Within HSE06 (partly with r2SCAN force constants) + T-matrix and Boltzmann transport, Cd at the Si position in 3C-SiC in F-43m, No. 216 (charge state -2, free-carrier scattering neglected) (remark: the same calculation in r2SCAN missed its lab check on dopants that give free carriers; the defect's scattering is probably a little low; may not be converged in the phonon mesh; rough, as it's largely extrapolated to long waves; from a small supercell, whose images affect the defect strongly) is found to have a k_L (300 K, defect conc. 1e21 cm⁻³) of 68.8 W/(m·K).